According to r²SCAN+rVV10//rev-vdW-DF2, the reaction Al(C2H5)2(EtCp)* → Al(C2H5)2* + (EtCp)* on Al-terminated RuAl(100) (remark: the same calculation in rev-vdW-DF2 missed its lab check; an adsorbate's ring lies on the surface, and has nearly left its metal; no saddle, and the path may rise further) has a barrier along the proposed path, relative to the adsorbed reactant of 0.16 eV.
At the r²SCAN+rVV10 level, the reaction O-H* + WF6 → O-WF5* + HF (first ligand exchange) on dried amorphous SiO2, with strained, exposed Si and 1.4 free OH per nm² (1.45 nm² cell) (remark: this method missed its lab check on barriers; may bind too strongly, as part of the slab is held; one patch of a glass that a learned potential made) shows an intrinsic activation energy (adsorbed state to transition state) of 0.76 eV and an overall barrier Eb (biggest climb from any state to a downstream state, up to and including desorption) of 0.76 eV.